Simulation summary

formula & symmetry & method & remark & result \\
\hline
Al$_{12}$P$_9$Sb$_2$As & Cm & r2SCAN & - & average distance between As and its 4 nearest neighbours 2.419 Å; average distance between Sb and its 4 nearest neighbours 2.581 Å \\
Al$_5$PSb$_2$As$_2$ & Cm & PBEsol & - & average distance between As and its 4 nearest neighbours 2.479 Å; average distance between Sb and its 4 nearest neighbours 2.635 Å \\
Al$_4$Ga$_2$AsP$_2$Sb$_3$ & Pm & PBEsol & - & average distance between As and its 4 nearest neighbours 2.495 Å; average distance between P and its 4 nearest neighbours 2.428 Å \\
Al$_4$AsP$_2$Sb & Cm & PBE & - & average distance between As and its 4 nearest neighbours 2.500 Å; average distance between P and its 4 nearest neighbours 2.411 Å \\
Ga$_6$AsP$_3$N$_2$ & P1 & PBEsol & - & average distance between As and its 4 nearest neighbours 2.427 Å \\
Al$_2$Ga$_2$N$_2$AsP & P2 & PBE & - & average distance between As and its 4 nearest neighbours 2.370 Å; average distance between P and its 4 nearest neighbours 2.327 Å \\
AlGa$_3$In$_2$Sb$_3$As$_3$ & Cm & r2SCAN & - & average distance between As and its 4 nearest neighbours 2.540 Å; average distance between Sb and its 4 nearest neighbours 2.705 Å \\
Al$_6$PAs$_5$ & Pm & r2SCAN & - & average distance between As and its 4 nearest neighbours 2.452 Å \\
Cd$_8$Rb$_2$As$_5$P & Pm & PBE & - & average distance between As and its 4 nearest neighbours 2.763 Å; average distance between P and its 4 nearest neighbours 2.622 Å \\
Al$_3$Ga$_4$InAs$_8$ & Pm & PBEsol & - & average distance between As and its 4 nearest neighbours 2.477 Å \\
AlInAsSb & Pm & PBE & - & average distance between As and its 4 nearest neighbours 2.623 Å \\
Ga$_6$AsP$_4$N & P1 & PBE & - & average distance between As and its 4 nearest neighbours 2.430 Å \\
Al$_4$PSb$_2$As & Cm & PBE & - & average distance between As and its 4 nearest neighbours 2.502 Å; average distance between Sb and its 4 nearest neighbours 2.666 Å \\
AuAsO$_4$ & C2/c & PBE & - & average distance between As and its 4 nearest neighbours 1.739 Å \\
MnSnAs2O8 & C2/m & PBE & - & average distance between As and its 4 nearest neighbours 1.730 Å \\
Al$_6$P$_4$SbAs & Cm & PBEsol & - & average distance between As and its 4 nearest neighbours 2.465 Å; average distance between Sb and its 4 nearest neighbours 2.610 Å \\
GaInAsSb & Cm & PBEsol & - & average distance between As and its 4 nearest neighbours 2.592 Å \\
BiAlGaAs & I2$_1$2$_1$2$_1$ & PBEsol & - & average distance between As and its 4 nearest neighbours 2.485 Å \\
Al$_6$PSb$_4$As & Pm & r2SCAN & - & average distance between As and its 4 nearest neighbours 2.512 Å; average distance between Sb and its 4 nearest neighbours 2.647 Å \\
Al$_2$Ga$_2$In$_4$Sb$_5$As$_3$ & Pm & LDA & - & average distance between As and its 4 nearest neighbours 2.557 Å; average distance between Sb and its 4 nearest neighbours 2.709 Å \\
Ga$_3$As$_2$N & Cmc2$_1$ & PBEsol & - & average distance between As and its 4 nearest neighbours 2.446 Å \\
Al$_5$GaAs$_5$P & Pm & PBE & - & average distance between As and its 4 nearest neighbours 2.478 Å; average distance between P and its 4 nearest neighbours 2.409 Å \\
Sn$_2$PbZn$_3$As$_5$P & I2$_1$2$_1$2$_1$ & PBE & - & average distance between As and its 4 nearest neighbours 2.594 Å \\
Al$_3$Ga$_2$InAs$_2$P$_4$ & Cm & PBEsol & - & average distance between As and its 4 nearest neighbours 2.452 Å; average distance between P and its 4 nearest neighbours 2.410 Å \\
Al$_8$AsPSb$_6$ & Amm2 & r2SCAN & - & average distance between As and its 4 nearest neighbours 2.507 Å \\
In6Ga6P9Sb2As & Pm & PBEsol & - & average distance between As and its 4 nearest neighbours 2.553 Å; average distance between Sb and its 4 nearest neighbours 2.674 Å \\
Ga$_3$AsP$_2$O$_{12}$ & C2 & r2SCAN & doubtful: two programs disagree under PBEsol & average distance between As and its 4 nearest neighbours 1.683 Å \\
GaIn$_3$As$_4$ & Pm & PBEsol & - & average distance between As and its 4 nearest neighbours 2.593 Å \\
Al$_8$Sb$_3$As$_3$Bi$_2$ & Fmm2 & PBE & - & average distance between As and its 4 nearest neighbours 2.539 Å \\